| Compound | Space group | System | Functional | Remark | Substitutional energy [eV] |
|---|---|---|---|---|---|
| monoclinic Cd3 Se5 Te1 Zn3 | Cm, #8 | Al$_{Cd}$ (site 2 of 3), 1 in every 9 substituted | DFT-r2SCAN | doubtful | 0.73 |
| cubic As1 Cu3 Se4 | P-43m, #215 | Sb$_{Se}$, 1 in every 16 substituted | DFT (LDA) | doubtful: it includes the strain energy of another functional's geometry | 0.89 |
| Zr6CoSi2 | P31m | Pt substituting for Co, 1 in 6 | DFT-HSE06 | - | -2.30 |
| tetragonal Nb5 Te4 | I4/m, #87 | Rh$_{Nb}$ (12-fold site), 1 in every 15 substituted | DFT-PBEsol | - | 0.65 |
| tetragonal Co1 Cr1 Ga2 Ir2 Ti2 | P-4m2, #115 | vanadium atom occupying a Cr lattice site, 1 in every 4 substituted | r2SCAN+rVV10 | - | -0.82 |
| tetragonal Ba1 Ge3 Pt1 | I4mm, #107 | Fe$_{Pt}$, 1 in every 5 substituted | DFT-HSE06 | - | 3.72 |
| Bi3SbSe3 | P21/m | As substituting for Bi (next to 1 Sb and 5 Se), 1 in 12 | MACE-MPA-0 (machine-learned potential) | - | 0.59 |
| cubic Ba2 In1 O6 Os1 | Fm-3m, #225 | Sr$_{Ba}$, 1 in every 8 substituted | DFT-PBEsol | not the ground state | 0.22 |
| Ti2Ru3Ni2Al3 | P4mm | Pd substituting for Ni (next to 4 Al, 4 Ni, 2 Ru and 4 Ti), 1 in 8 | DFT-PBEsol | - | -0.34 |
| cubic Ru1 V15 | Pm-3m, #221 | Fe$_{V}$ (site 4 of 4), 1 in every 30 substituted | DFT-HSE06 | doubtful: it includes the strain energy of another functional's geometry | 0.51 |
| monoclinic Ca2 Cu4 Ge4 Y1 | C2/m, #12 | Hf$_{Ca}$, 1 in every 6 substituted | DFT-HSE06 | - | -0.65 |
| orthorhombic C1 Cs1 | Pnma, #62 | P$_{C}$ (6-fold site), 1 in every 16 substituted | r2SCAN+D3(BJ)-ATM | - | 0.49 |
| SnGe5Si2 | I-4 | Sb substituting for Sn, 1 in 5 | DFT-r2SCAN | - | 0.78 |
| rhombohedral Mn1 Se8 Ti4 | R-3m, #166 | Sn$_{Ti}$ (site 2 of 2), 1 in every 16 substituted | DFT (LDA) | doubtful: it includes the strain energy of another functional's geometry | 3.10 |
| tetragonal Mo2 Nd1 O8 Tl1 | P4/nnc, #126 | vanadium atom occupying a Mo lattice site, 1 in every 4 substituted | DFT-PBEsol | doubtful | -0.07 |
| hexagonal Ca1 Pd4 Sn2 Sr1 | P-6m2, #187 | Ga$_{Sn}$, 1 in every 8 substituted | DFT-r2SCAN | - | 0.12 |
| D022 TaPd3 | I4/mmm | Fe substituting for Pd (site 1 of 2), 1 in 27 | PET-OMat-S (machine-learned potential) | - | 1.02 |
| pyrite-type stannic oxide | Pa-3, #205 | Lu$_{Sn}$, 1 in every 8 substituted | DFT-PBEsol | - | -2.96 |
| tetragonal Ga1 La1 Mg1 Pd2 | I-4m2, #119 | Zr$_{La}$, 1 in every 5 substituted | SOGGA | doubtful: it includes the strain energy of another functional's geometry | 1.02 |
| tetragonal Al7 Ba2 Ge1 | P-4m2, #115 | Pb$_{Al}$ (site 3 of 5), 1 in every 28 substituted | DFT-r2SCAN | - | 0.14 |
| SrTiPt2Al | I-4m2 | Ge substituting for Al, 1 in 5 | PET-MAD-S 1.6 (machine-learned potential) | - | 0.37 |
| NbRu2Al | Fm-3m | Fe substituting for Al, 1 in 8 | PET-OMat-S (machine-learned potential) | - | 2.26 |
| wurtzite-stannite Ag$_{2}$HgSnSe$_{4}$ | - | vanadium atom occupying a Sn lattice site, 1 in every 4 substituted | DFT-PBEsol | - | -0.15 |
| trigonal Hf3 Se8 Ti1 | P-3m1, #164 | Br$_{Se}$ (site 3 of 4), 1 in every 24 substituted | rVV10 | - | -0.88 |